Calculated properties

| compound | symmetry | system | theory | remark | result |
|---|---|---|---|---|---|
| LaNi₄Pd | Cmmm | - | HSE06 | doubtful | mean atomic volume 16 Å3/atom |
| TiSi | Cmcm | - | AM05 | - | mean atomic volume 14 Å3/atom |
| AlCoSi | P2₁/m | - | optB86b-vdW | - | mean atomic volume 14 Å3/atom |
| CaGa₃La₂ | P4/mmm | -1.2% uniaxial strain along [001] | HSE06 | - | density of states within about 0.2 eV of the Fermi energy 0.554 states/eV per atom |
| Ag₄Au | Immm | - | r2SCAN | - | mean atomic volume 17 Å3/atom |
| GeS₅Sr₄ | I4 | at 1 GPa | HSE06 | - | mean atomic volume 26 Å3/atom |
| AsNbP₅Ta₂V₃ | Cm | - | PBEsol | - | E_form -0.9 eV/atom |
| CdS₃Se₃Zn₅ | P3m1 | - | PBEsol | - | elastic constant C13 42.43 GPa; elastic constant C33 124.0 GPa; elastic constant C44 23.96 GPa; ν_VRH 0.320; longitudinal sound velocity vl (polycrystalline) 4.613 km/s; shear sound speed (polycrystalline) 2.374 km/s |